Computed values

Calculations on the reaction [C5H7O2]* + Hf(NO3)4 → NO3* + [C5H7O2]Hf(NO3)3 at a full inhibitor layer of acetylacetone (enol) (bound by Hacac + NH2* → C5H7O2* + NH3; 3.4 per nm²) on amorphous Si3N4 with 4.3×10¹⁴ cm⁻² NH2 and 4.3×10¹⁴ cm⁻² NH (1.16 nm² cell, gas at 10 Pa) with transition-state theory on ωB97M-V//r2SCAN+rVV10 (remark: not checked against measurements; a higher saddle may lie on the way; from a constrained structure, not a true saddle; its edge-sharing tetrahedra may be unusually reactive; one patch of a glass that a learned potential made; the slab has a lower form; with estimated vibrations) yield a Arrhenius activation energy of the reaction from the adsorbed state (250 °C) of 4.36 eV, a log10 of the rate constant of the reaction from the adsorbed state in s⁻¹ (250 °C) of -28.9, a log10 of the reverse rate constant in s⁻¹ (250 °C) of -19.0 and a log10 of the reaction probability per collision (250 °C) of -34.7. With transition-state theory on optB88-vdW//r2SCAN+rVV10, we obtain for the reaction C6H4N3* + H2 → benzotriazole + H* at a full inhibitor layer of benzotriazole (bound by benzotriazole + OH* → C6H4N3* + H2O; 2.1 per nm²) on amorphous SiO2 with 4.1 OH per nm² (1.45 nm² cell, gas at 10 Pa) (remark: r2SCAN+rVV10 missed its lab check on layers' densities and losses; one patch of a glass that a learned potential made; the slab has a lower form) a Arrhenius activation energy of the reaction from the adsorbed state (250 °C) of 1.69 eV, a log10 of the rate constant of the reaction from the adsorbed state in s⁻¹ (250 °C) of -6.8, a log10 of the reverse rate constant in s⁻¹ (250 °C) of -0.6, a Arrhenius activation energy of desorption of the gaseous product (250 °C) of 0.91 eV, a log10 of the rate constant of desorption of the gaseous product in s⁻¹ (250 °C) of 8.6 and a log10 of the reaction probability per collision (250 °C) of -18.6.